Crystal, Symmetry, Method, Result
Tl2UF7, C2/c, r²SCAN+U, "electrons per atom (filled shells, U 5f) 2.3; band centre from the valence band top (filled shells, U 5f) -2.16 eV; electrons per atom (filled shells, F 2p) 5.4; band centre from the valence band top (filled shells, F 2p) -3.44 eV"
Dy4Po3S4, C2/m, r²SCAN+rVV10, "electrons per atom (filled shells, Dy 5d) 1.9; electrons per atom (filled shells, Po 6p) 4.3; band centre from the valence band top (filled shells, Po 6p) -1.90 eV; electrons per atom (filled shells, S 3p) 4.7; band centre from the valence band top (filled shells, S 3p) -2.78 eV"
Zr3Hf8, R-3m, r2SCAN, "electrons per atom (filled shells, Hf 5d) 3.0; band centre from the Fermi level (filled shells, Hf 5d) -1.51 eV; electrons per atom (filled shells, Zr 4d) 3.1; band centre from the Fermi level (filled shells, Zr 4d) -1.44 eV"
CuErBaS3, Cmcm, r2SCAN, "electrons per atom (filled shells, Ba 5p) 6.0; band centre from the valence band top (filled shells, Ba 5p) -12.87 eV; electrons per atom (filled shells, Er 5d) 2.0; electrons per atom (filled shells, Cu 3d) 9.7; band centre from the valence band top (filled shells, Cu 3d) -1.81 eV; electrons per atom (filled shells, S 3p) 5.0"